{"compound": "CSi2", "space_group": "P3m1", "method": "BLYP", "density of states within about 0.2 eV of the Fermi level [states/eV per atom]": 0.142}
{"compound": "Li8SrCaB4O12", "space_group": "P2/m", "system": "+1.5% shear strain between [001] and [010]", "method": "MACE-MPA-0 (machine-learned potential)", "energy relative to the unstrained cell [meV/atom]": 0.226, "shear stress [GPa]": 0.454}